First-principles data

Calculations on Ga2Ni2ScLa (space group P-3m1) with r²SCAN yield a formation energy from the elements of -0.6 eV/atom.
Calculations on NbHf2B6 (space group P6/mmm) with PET-MAD-S 1.6 (machine-learned potential) yield a formation energy from the elements of -1.0 eV/atom.
With r2SCAN+D3(BJ), we obtain for a two-dimensional crystal of Pt3VS3Se5 (space group Cm) (1L) a formation energy from the elements of -0.4 eV/atom.
Calculations on Zn2Rh3Sb (space group P-3m1) with SCAN+rVV10 (remark: doubtful: it includes the strain energy of another functional's geometry) yield a formation energy from the elements of -0.5 eV/atom.
With vdW-DF2, we obtain for Al2Pt3 (space group P6_3/mmc) (remark: doubtful: it includes the strain energy of another functional's geometry) a formation energy from the elements of -0.8 eV/atom.
With mBEEF, we obtain for InY2N (space group Cmcm) (remark: doubtful: it includes the strain energy of another functional's geometry) a formation energy from the elements of -1.2 eV/atom.
With LDA, we obtain for Co3GaZr8 (space group P422) (remark: doubtful: it includes the strain energy of another functional's geometry) a formation energy from the elements of -0.3 eV/atom.
Calculations on PbSi2Ge2O9 (space group Ama2) with MACE-MPA-0 (machine-learned potential) yield a formation energy from the elements of -2.2 eV/atom.
With r²SCAN, we obtain for Hf8Si (space group I4/mmm) a formation energy from the elements of -0.1 eV/atom.
With r²SCAN, we obtain for a two-dimensional crystal of PdCr2Te6 (space group P-31m) (1L) (remark: doubtful: it includes the strain energy of another functional's geometry) a formation energy from the elements of -0.3 eV/atom.
Calculations on Cs3RbNi2Bi4 (space group Amm2) with r²SCAN yield a formation energy from the elements of -0.3 eV/atom.
With r2SCAN+rVV10, we obtain for Co2Ge3 (space group C2/c) a formation energy from the elements of 0.0 eV/atom.
Calculations on Ga2AlN2P (space group Imm2) with HSE06 yield a formation energy from the elements of -0.6 eV/atom.
Calculations on Mg2Ba3 (space group P4/mmm) with MACE-MPA-0 (machine-learned potential) yield a formation energy from the elements of 0.0 eV/atom.
With SG4, we obtain for Sb6TeSe3 (space group Pm) a formation energy from the elements of -0.1 eV/atom.
With HSE06, we obtain for LaSr2Te3 (space group P-3m1) (remark: doubtful: it includes the strain energy of another functional's geometry) a formation energy from the elements of -1.9 eV/atom.
Calculations on Y2ScIrGa3SnGe (space group Pm) with PET-MAD-S 1.6 (machine-learned potential) yield a formation energy from the elements of -0.8 eV/atom.
With r²SCAN, we obtain for AlAu4Ba2Ge3 (space group P-4m2) a formation energy from the elements of -0.6 eV/atom.
Calculations on a two-dimensional crystal of ZrHfS2Se2 (space group P2_1/m) (1L) with r2SCAN+D3(BJ)-ATM yield a formation energy from the elements of -1.7 eV/atom.
With r²SCAN, we obtain for LuScNi2Ga4 (space group Amm2) a formation energy from the elements of -0.7 eV/atom.
With PET-OMat-S (machine-learned potential), we obtain for ordered Pt3Si0.75Ge0.25 (space group P-42m) a formation energy from the elements of -0.4 eV/atom.
Calculations on a two-dimensional crystal of NiSeS (space group R-3m) (1L) with r2SCAN+D3(BJ) yield a formation energy from the elements of -0.3 eV/atom.
With PET-OMat-S (machine-learned potential), we obtain for SnCr2Nb6 (space group Imm2) a formation energy from the elements of 0.0 eV/atom.
Calculations on Fe3Al2B2 (space group Cmmm) with r²SCAN yield a formation energy from the elements of -0.3 eV/atom.